Calculated properties

At the HSE level, Ga substituting for In (Ga$_{\mathrm{In}}$) in indium phosphide (neutral charge state) shows an onsite force constant Φ$_{ii}$ of the gallium atom along any direction of 8.8 eV/Å².

According to HSE, beta-gallium(III) oxide in C2/m (octahedrally coordinated Ga site) has a Ga self-force constant along the softest principal axis of 13.3 eV/Å², an on-site force constant of Ga along the intermediate principal axis of 17.4 eV/Å² and an on-site force constant of Ga along the stiffest direction of 19.4 eV/Å².

According to r²SCAN, Ga substituting for C (Ga$_{\mathrm{C}}$) in 3C-silicon carbide in F-43m (+2 charge state with 3 unpaired e⁻) has an onsite force constant Φ$_{ii}$ of the gallium atom along any direction of 16.0 eV/Å².

According to HSE, Ga substituting for B (Ga$_{\mathrm{B}}$) in c-boron nitride (neutral charge state) has an onsite force constant Φ$_{ii}$ of the gallium atom along any direction of 39.0 eV/Å².

At the GGA-PBEsol level, indium gallium zinc oxide in R3m (assuming an ordered atomic arrangement) shows a Ga self-force constant along the softest principal axis of 16.4 eV/Å², an on-site force constant of Ga along the intermediate principal axis of 19.1 eV/Å² and an on-site force constant of Ga along the stiffest direction of 19.1 eV/Å².